Computed values

r2SCAN gives Ti3N2Se (space group P63/mmc) a net magnetic moment of 0.00 μB/atom.